Simulation summary

We ran HISS + one-dimensional multiphonon theory with HSE06 coupling on a platinum substitutional on hafnium in HfZrO4 [#7] (net magnetization 1 μB (q = -1), 0 μB (q = -2), metastable geometry for q = -2) (remark: one vibration describes it poorly; such values missed their lab check badly, and real capture can be far faster) and found that its σ_n(T = 300 K) for direct multiphonon capture of an electron at a defect of charge -1 is 1.2e-19 cm².

We ran HSE06 + one-dimensional multiphonon theory on a nickel substitutional on hafnium in m-HfO2 (M_tot = 1 μ_B at q = -1, M_tot = 2 μ_B at q = -2) (remark: the spin is unsure; the host also self-traps holes; from an extrapolated curve; near or past the s-wave limit, so it only shows fast capture; depends on where the coupling is taken; such values missed their lab check badly, and real capture can be far faster) and found that its direct non-radiative multiphonon capture cross-section for holes at room temperature, defect initially in charge state -2 is 4.4e-14 cm², its direct non-radiative multiphonon capture cross-section for holes at 150 K, defect initially in charge state -2 is 6.9e-14 cm², its direct non-radiative multiphonon capture cross-section for holes at 450 K, defect initially in charge state -2 is 3.6e-14 cm², its hole capture coefficient C_p at room temperature by direct multiphonon capture, initial charge state -2 is 2.9e-07 cm³/s and its activation energy of the hole capture cross section near 300 K for charge state -2 is -0.01 eV.

When a platinum substitutional in Si (M_tot = 1 μ_B at q = +1, M_tot = 0 μ_B at q = 0) is calculated with HSE06 + one-dimensional multiphonon theory (remark: the spin is unsure; the carrier changes its orbital on the way; from an extrapolated curve; such values missed their lab check badly, and real capture can be far faster), the direct non-radiative multiphonon capture cross-section for holes at room temperature, defect initially in charge state 0 is 2.6e-15 cm², the direct non-radiative multiphonon capture cross-section for holes at 150 K, defect initially in charge state 0 is 1.1e-15 cm², the direct non-radiative multiphonon capture cross-section for holes at 450 K, defect initially in charge state 0 is 3.7e-15 cm², the hole capture coefficient C_p at room temperature by direct multiphonon capture, initial charge state 0 is 4.1e-08 cm³/s and the activation energy of the hole capture cross section near 300 K for charge state 0 is 0.03 eV.

When a lithium substitutional on gallium in GaN (M_tot = 1 μ_B at q = -1, M_tot = 0 μ_B at q = -2) is calculated with HISS + one-dimensional multiphonon theory with HSE06 coupling (remark: from an extrapolated curve; other routes probably dominate; such values missed their lab check badly, and real capture can be far faster), the direct non-radiative multiphonon capture cross-section for holes at room temperature, defect initially in charge state -2 is 6.8e-18 cm².

We ran HSE06 + one-dimensional multiphonon theory on As on Si's site in β-Si3N4 [P63/m] (net spin 1 μB at charge 0 and 0 μB at charge -1, in a metastable form at charge -1) (remark: one charge is never the lowest (negative U); one vibration describes it poorly; depends on where the coupling is taken; such values missed their lab check badly, and real capture can be far faster) and found that its σ_n(T = 300 K) for direct multiphonon capture of an electron at a defect of charge 0 is 1.6e-16 cm², its σ_n(T = 150 K) for direct multiphonon capture of an electron at a defect of charge 0 is 1.6e-16 cm², its σ_n(T = 450 K) for direct multiphonon capture of an electron at a defect of charge 0 is 2.2e-16 cm², its electron capture coefficient C_n at room temperature by direct multiphonon capture, initial charge state 0 is 2.3e-09 cm³/s and its activation energy of the electron capture cross-section near 300 K, charge state 0 is 0.01 eV.

When Rh on Ge's site in diamond-cubic Ge [Fd-3m] (net spin 0 μB at charge +1 and 1 μB at charge 0) is calculated with HSE06 + one-dimensional multiphonon theory (remark: the carrier changes its orbital on the way; from an extrapolated curve; such values missed their lab check badly, and real capture can be far faster), the direct non-radiative multiphonon capture cross-section for holes at room temperature, defect initially in charge state 0 is 3.3e-15 cm², the direct non-radiative multiphonon capture cross-section for holes at 150 K, defect initially in charge state 0 is 1.7e-15 cm², the direct non-radiative multiphonon capture cross-section for holes at 450 K, defect initially in charge state 0 is 3.6e-15 cm², the hole capture coefficient C_p at room temperature by direct multiphonon capture, initial charge state 0 is 6.2e-08 cm³/s and the activation energy of the hole capture cross section near 300 K for charge state 0 is 0.01 eV.

We ran r²SCAN + one-dimensional multiphonon theory with HSE06 coupling on the hydrogen-carbon pair (H_i–C_O) in alpha-quartz SiO2 [#154] (M_tot = 1 μ_B at q = 0, M_tot = 0 μ_B at q = -1) (remark: depends on where the coupling is taken; such values missed their lab check badly, and real capture can be far faster) and found that its σ_n(T = 300 K) for direct multiphonon capture of an electron at a defect of charge 0 is 4.1e-18 cm².

We ran r²SCAN + one-dimensional multiphonon theory with HSE06 coupling on Ru on Zr's site in monoclinic ZrO2 [P21/c] (net spin 1 μB at charge -1 and 0 μB at charge -2) (remark: depends on where the coupling is taken; such values missed their lab check badly, and real capture can be far faster) and found that its σ_n(T = 300 K) for direct multiphonon capture of an electron at a defect of charge -1 is 7.6e-20 cm².